| Crystal | System | Method | Remark | Solute-to-nearest-Cu distance for the Ag solute [Å] | Bader charge of solute Ag [e] | Volume of the Voronoi polyhedron around the Ag solute [Å^3] |
|---|---|---|---|---|---|---|
| interfacial Ag in the coincidence cell of Cu(111) on Ta-terminated trigonal Ta₂N(0001) | solute at its lowest-energy site, one per 0.72 nm², with Ta₂N strained -1.2% and -1.2% to fit a 13:9 surface-cell match at 13.9° rotation | r²SCAN | an idealized interface, with no sites tried inside the Ta2N | 2.59 | -0.18 | 12.6 |